Calculated properties

r2SCAN+rVV10 gives the reaction C2H5S2* → C2H4 + HS* + S* at a full inhibitor layer of 1,2-ethanedithiol (bound by ethanedithiol → C2H5S2* + ½ H2; 3.4 per nm²) on clean TiN(100) surface (1.78 nm² cell) (remark: this method missed its lab check on layers' densities and losses; other bonds change too; the products may lie far above their lowest places; the reference surface relaxed to a lower form) an energy change of reaction, with the products still adsorbed of 0.40 eV. rev-vdW-DF2//r2SCAN+rVV10 gives the reaction HfCl4 → HfCl3* + Cl* at a full inhibitor layer of CF3C2H4SH (bound by CF3C2H4SH + OH* → C3H4SF3* + H2O; 3.3 per nm²) on a-HfO₂ slab with 6.7 surface OH per nm² (1.19 nm² cell) (remark: not checked against measurements; one patch of a glass that a learned potential made) a reaction energy from the separated reactants to the adsorbed products of -0.37 eV. optB88-vdW//r2SCAN+rVV10 predicts that the reaction Ru(EtCp)2 → C14H17Ru* + H* (by C-H scission; Ru(EtCp)2 = bis(ethylcyclopentadienyl)ruthenium) at a full inhibitor layer of butyl(dimethylamino)dimethylsilane (bound by SiMe2(nBu)(NMe2) → SiC8H20N* + ½ H2; 1.9 per nm²), less one molecule per cell, on clean (0001) surface of ruthenium (1.57 nm² cell) (remark: not checked against measurements; the inhibitors move aside, over an unknown barrier) has a reaction energy from the separated reactants to the adsorbed products of -2.57 eV. rev-vdW-DF2//r2SCAN+rVV10 gives the reaction CH3S* + H2O → MeSH + OH* at a full inhibitor layer of methanethiol (bound by MeSH → CH3S* + ½ H2; 8.1 per nm²) on clean (110) surface of tungsten (1.48 nm² cell) (remark: r2SCAN+rVV10 missed its lab check on layers' densities and losses) an overall reaction energy, separated reactants to separated products (annealed surface) of 0.55 eV. HSE06-D3(BJ)//r2SCAN+rVV10 predicts that the reaction CCTBA → Co2(CO)5(C6H10)* + CO (CCTBA = dicobalt hexacarbonyl tert-butylacetylene) at a full inhibitor layer of (dimethylamino)trimethylsilane (bound by SiMe3(NMe2) + H* → SiC3H9* + C2H7N; 0.7 per nm²) on methylated amorphous SiO2 (a model of SiOCH), with 2.8 Si-CH3 and 1.4 OH per nm² (1.45 nm² cell) (remark: not checked against measurements; one patch of a glass that a learned potential made; the slab may have a lower form) has a reaction energy from the separated reactants to the adsorbed products of 0.59 eV and a ΔE_rxn (separated reactants → separated products) of 0.87 eV. transition-state theory on optB88-vdW//r2SCAN+rVV10 gives HfCl4 adsorbed on a full inhibitor layer of benzoic acid (bound by PhCOOH → C7H5O2* + ½ H2; 5.4 per nm²) on clean (111) surface of copper (1.48 nm² cell) (remark: not checked against measurements; with estimated vibrations) a log10 of the molecular desorption rate constant in s⁻¹ at 150 °C of 11.8 and a log10 of the molecular desorption rate constant in s⁻¹ at 250 °C of 12.7.